Calculated properties

PBEsol run on IrNiCuAl3 (P4mm) finished: D(E) averaged from about 0.2 eV below to about 0.2 eV above EF = 0.238 states/eV per atom, arithmetic mean of the Voigt and Reuss shear moduli = 91.76 GPa, aggregate Young's modulus Y (VRH) = 235.1 GPa, C11 = 266.9 GPa, C12 = 140.1 GPa, C13 = 139.5 GPa
HSE06 run on VTaC (R3m) finished: D(E) averaged from about 0.2 eV below to about 0.2 eV above EF = 0.491 states/eV per atom, average Fermi velocity = 3.038 10⁵ m/s
HSE12+SOC run on ScMoSnN (P-3m1) finished: D(E) averaged from about 0.2 eV below to about 0.2 eV above EF = 0.338 states/eV per atom
PBEsol+SOC run on NaGaVO4 (I-4) finished: D(E) averaged from about 0.2 eV below to about 0.2 eV above EF = 0.587 states/eV per atom, largest single-site spin moment (m_max) = 0.909 Bohr magnetons, maximum absolute m_orb over all atomic sites = 0.030 Bohr magnetons
rVV10 run on Sn3SSe2Te3 (P3m1) finished: D(E) averaged from about 0.2 eV below to about 0.2 eV above EF = 0.568 states/eV per atom
SCAN run on Hf5Co3 (P4/mmm) finished: D(E) averaged from about 0.2 eV below to about 0.2 eV above EF = 0.750 states/eV per atom, degree of spin polarisation around EF = -0.75 %, largest single-site spin moment (m_max) = 1.545 Bohr magnetons
SCAN run on AgCu2Pt (Ama2) finished: D(E) averaged from about 0.2 eV below to about 0.2 eV above EF = 0.334 states/eV per atom
HSE06 run on LaFeGa5 (P4/mmm), on the lattice of ScFeGa5 finished: D(E) averaged from about 0.2 eV below to about 0.2 eV above EF = 0.299 states/eV per atom
r²SCAN+rVV10 run on ScAgPdIn (F-43m) finished: D(E) averaged from about 0.2 eV below to about 0.2 eV above EF = 0.508 states/eV per atom, average Fermi velocity = 5.514 10⁵ m/s
r²SCAN+rVV10 run on TaRh4Al5 (P4/mmm) finished: D(E) averaged from about 0.2 eV below to about 0.2 eV above EF = 0.283 states/eV per atom
SOGGA11 run on corundum-type V2O3 (R-3c), +2.4% uniaxial strain along [0001], other dimensions held finished: D(E) averaged from about 0.2 eV below to about 0.2 eV above EF = 0.656 states/eV per atom, degree of spin polarisation around EF = 54.20 %, largest single-site spin moment (m_max) = 1.085 Bohr magnetons; vs experiment: unstrained V2O3 (R-3c): ordered moment 1.2 μB (for V)
PBEsol run on MnNi3S4 (P-43m), -0.75% equibiaxial strain in (110) finished: D(E) averaged from about 0.2 eV below to about 0.2 eV above EF = 0.530 states/eV per atom, strain energy Es = 0.714 meV per atom, mean biaxial stress (tension positive) = -0.923 GPa
HSE06 run on FeNiAl2 (P4/mmm) finished: D(E) averaged from about 0.2 eV below to about 0.2 eV above EF = 0.228 states/eV per atom, average Fermi velocity = 6.737 10⁵ m/s
LDA run on L12 Ni3In, uniaxial strain ∥ [110]: +1% finished: D(E) averaged from about 0.2 eV below to about 0.2 eV above EF = 1.199 states/eV per atom, average Fermi velocity = 2.108 10⁵ m/s, degree of spin polarisation around EF = -35.90 %, largest single-site spin moment (m_max) = 0.207 Bohr magnetons
r²SCAN run on BaCu2Bi2 (P4/nmm) (remark: doubtful) finished: D(E) averaged from about 0.2 eV below to about 0.2 eV above EF = 0.358 states/eV per atom
PBEsol run on AgIrCu (P4/nmm) finished: D(E) averaged from about 0.2 eV below to about 0.2 eV above EF = 0.888 states/eV per atom, arithmetic mean of the Voigt and Reuss shear moduli = 62.20 GPa, aggregate Young's modulus Y (VRH) = 169.1 GPa, C11 = 297.2 GPa, C12 = 162.4 GPa, C13 = 171.7 GPa
SCAN run on ZrSnSe3Te (P3m1), on the lattice of ZrTiSe3Te finished: D(E) averaged from about 0.2 eV below to about 0.2 eV above EF = 0.232 states/eV per atom
r²SCAN run on ruthenium(IV) oxide (RuO2) (P42/mnm), +2% equibiaxial strain in (110) finished: D(E) averaged from about 0.2 eV below to about 0.2 eV above EF = 0.512 states/eV per atom, free-carrier plasma energy averaged over all directions = 3.330 eV, directionally averaged resistivity–mean free path product = 14.76 10⁻¹⁶ Ω m², strain energy Es = 17.12 meV per atom, mean biaxial stress (tension positive) = 12.71 GPa; vs experiment: unstrained RuO2 (P42/mnm): plasma energy 5.22 eV (Drude term of Drude-Lorentz fit, bulk)
LDA run on B5P3BiSb (R3m) finished: D(E) averaged from about 0.2 eV below to about 0.2 eV above EF = 0.073 states/eV per atom
HSE06 run on La2Co2GeSi (P4mm) (remark: doubtful: it relaxed to a cell whose proportions differ from the given one's by over 8%) finished: D(E) averaged from about 0.2 eV below to about 0.2 eV above EF = 0.235 states/eV per atom, degree of spin polarisation around EF = -15.92 %, largest single-site spin moment (m_max) = 1.927 Bohr magnetons
WC run on KAu2P2 (I4/mmm) finished: D(E) averaged from about 0.2 eV below to about 0.2 eV above EF = 0.242 states/eV per atom
PBEsol+SOC run on MgNb2Ni3 (P4/mmm), -1.6% equibiaxial strain in (001) finished: D(E) averaged from about 0.2 eV below to about 0.2 eV above EF = 0.662 states/eV per atom
OFR2 run on V6C3N (R3) finished: D(E) averaged from about 0.2 eV below to about 0.2 eV above EF = 0.658 states/eV per atom
PBEsol run on Pd8Te (I4/mmm) finished: D(E) averaged from about 0.2 eV below to about 0.2 eV above EF = 1.032 states/eV per atom, arithmetic mean of the Voigt and Reuss shear moduli = 40.97 GPa, aggregate Young's modulus Y (VRH) = 114.6 GPa, C11 = 278.7 GPa, C12 = 115.3 GPa, C13 = 170.0 GPa